DFT results

We ran r²SCAN on orthorhombic AgSn2Te3 [Immm] and found that its net magnetic moment is 0.0 μB per atom.